Simulation summary

bare Mo(110), surface Mo atom (bonded to 10 Mo, and to N of the adsorbate; 0.1 Å above the adsorbate-free surface's top heavy atom; one of 3 alike) beside intact adsorbed NH, coverage 0.89 per nm² | RPBE ΔSCF on r2SCAN+rVV10 geometries | EB(Mo 3d5/2) (EF = 0, calibrated to one experimental line): 227.88 eV | Mo 3d5/2 CLS relative to the substrate component: -0.02 eV